Simulation summary

r2SCAN meta-GGA gives substitutional potassium on an tantalum site in a-TaB₂ (mean over sites) (remark: not checked against measurements; a learned potential made the glass; only 2 sites gave a value; sites were chosen for an easy hop of the host's atom) a barrier to jump into a neighbouring Ta vacancy of 0.88 eV.